transition-state theory on r2SCAN+rVV10 gives the reaction AlH3(NMe3) → AlH2(NMe3)* + H* (AlH3(NMe3) = trihydrido(trimethylamine)aluminium) at a full inhibitor layer of butanethiol (bound by BuSH → C4H9S* + ½ H2; 6.1 per nm²) on clean Cu(111) surface (cell footprint 1.48 nm², gas pressure set to 10 Pa) (remark: not checked against measurements; a surface atom is drawn up, over an unknown barrier; from a constrained structure, not a true saddle; the final products' energy is unknown; with estimated vibrations) a log10 of the net rate per site in s⁻¹, ignoring competing reactions (150 °C) of -38.9, a log10 of the net rate per site in s⁻¹, ignoring competing reactions (250 °C) of -31.4 and a log10 of the net rate per site in s⁻¹, ignoring competing reactions (350 °C) of -26.4. transition-state theory on HSE06-D3(BJ)//r2SCAN+rVV10 gives the reaction [C6H7N]* + HfCl4 → [C6H7N]·HfCl4 at a full inhibitor layer of aniline (bound by aniline → aniline*; 3.3 per nm²) on amorphous HfO2 with 6.7 F per nm² (1.19 nm² cell, gas at 10 Pa) (remark: not checked against measurements; an unconfirmed saddle; one patch of a glass that a learned potential made; the slab has a lower form; with estimated vibrations) a log10 of the net rate per site in s⁻¹, ignoring competing reactions (150 °C) of -4.6, a log10 of the net rate per site in s⁻¹, ignoring competing reactions (250 °C) of -2.7 and a log10 of the net rate per site in s⁻¹, ignoring competing reactions (350 °C) of -1.5. transition-state theory on rev-vdW-DF2//r2SCAN+rVV10 gives the reaction Hf(NMe2)4 → C8H23HfN4* + H* (by C-H scission; Hf(NMe2)4 = tetrakis(dimethylamido)hafnium) at a full inhibitor layer of benzenethiol (bound by PhSH → C6H5S* + ½ H2; 1.9 per nm²) on clean Ru(0001) surface (cell footprint 1.57 nm², gas pressure set to 10 Pa) (remark: not checked against measurements; assumes that the H is carried off; the inhibitors move aside, over an unknown barrier; with estimated vibrations) a log10 of the net rate per site in s⁻¹, ignoring competing reactions (150 °C) of -5.6, a log10 of the net rate per site in s⁻¹, ignoring competing reactions (250 °C) of -5.8 and a log10 of the net rate per site in s⁻¹, ignoring competing reactions (350 °C) of -5.9. transition-state theory on rev-vdW-DF2//r2SCAN+rVV10 gives the reaction MoCp2H2 → MoH(C5H5)2* + H* (MoCp2H2 = bis(cyclopentadienyl)dihydridomolybdenum) at a full inhibitor layer of bis(dimethylamino)dimethylsilane (bound by SiMe2(NMe2)2 → SiC4H12N* + C2H6N*; 1.3 per nm²) on clean W(110) surface (cell footprint 1.48 nm², gas pressure set to 10 Pa) (remark: not checked against measurements; assumes that the H is carried off; from a constrained structure, not a true saddle; the inhibitors move aside, over an unknown barrier; the top may be a constrained point on the way into the layer; with estimated vibrations) a log10 of the net rate per site in s⁻¹, ignoring competing reactions (150 °C) of -18.5, a log10 of the net rate per site in s⁻¹, ignoring competing reactions (250 °C) of -15.0 and a log10 of the net rate per site in s⁻¹, ignoring competing reactions (350 °C) of -12.7.